VHCl₄ [C2/c]
functional: r2SCAN+U+rVV10
average V Bader charge: 1.77 e
average H Bader charge: 0.43 e
average Cl Bader charge: -0.55 e

rhombohedral Ca$_{4}$PuH$_{10}$ [No. 166]
functional: r2SCAN
average Ca Bader charge: 1.50 e
average Pu Bader charge: 1.47 e
average H Bader charge: -0.75 e

rhombohedral MgNiCo$_{3}$O$_{8}$ [No. 166]
functional: r2SCAN+U
average Mg Bader charge: 1.76 e
average Ni Bader charge: 1.38 e
average Co Bader charge: 1.65 e
average O Bader charge: -1.01 e

Rh4IrCu [C2/m]
functional: r2SCAN
average Rh Bader charge: -0.02 e
average Ir Bader charge: -0.15 e
average Cu Bader charge: 0.22 e

Ta3Nb2B6 [Cmmm]
functional: r2SCAN
average Ta Bader charge: 1.29 e
average Nb Bader charge: 1.08 e
average B Bader charge: -1.00 e

TbPt₂Ge₂ (terbium platinum germanide) [P4/nmm]
functional: r2SCAN
average Tb Bader charge: 1.74 e
average Pt Bader charge: -1.19 e
average Ge Bader charge: 0.32 e

tetragonal TlCu$_{4}$S$_{3}$ [No. 123]
functional: r2SCAN
average Tl Bader charge: 0.65 e
average Cu Bader charge: 0.52 e
average S Bader charge: -0.91 e

Li2PtPoO6 [Pnn2]
functional: r2SCAN
average Li Bader charge: 0.91 e
average Pt Bader charge: 1.74 e
average Po Bader charge: 2.84 e
average O Bader charge: -1.07 e

PtP2O7 [P-1]
functional: r2SCAN
average Pt Bader charge: 1.87 e
average P Bader charge: 3.88 e
average O Bader charge: -1.37 e

K2NaInCl4 [P2/m]
functional: r2SCAN+rVV10
average K Bader charge: 0.85 e
average Na Bader charge: 0.90 e
average In Bader charge: 0.76 e
average Cl Bader charge: -0.84 e

orthorhombic ErNiGe [No. 62]
functional: r2SCAN
average Er Bader charge: 1.58 e
average Ni Bader charge: -0.67 e
average Ge Bader charge: -0.91 e

TlAcMn2O6 [Imm2]
functional: r2SCAN+U
average Tl Bader charge: 1.37 e
average Mn Bader charge: 1.84 e
average Ac Bader charge: 2.30 e
average O Bader charge: -1.23 e

monoclinic PbLu$_{2}$F$_{8}$ [No. 12]
functional: r2SCAN
average Pb Bader charge: 1.67 e
average Lu Bader charge: 2.38 e
average F Bader charge: -0.80 e

hexagonal PtGe [No. 194]
functional: r2SCAN
average Pt Bader charge: -0.65 e
average Ge Bader charge: 0.65 e

cubic HfGa$_{3}$ [No. 221]
functional: r2SCAN
average Hf Bader charge: 1.33 e
average Ga Bader charge: -0.44 e

orthorhombic LaAuAl [No. 62]
functional: r2SCAN
average La Bader charge: 1.44 e
average Au Bader charge: -2.34 e
average Al Bader charge: 0.91 e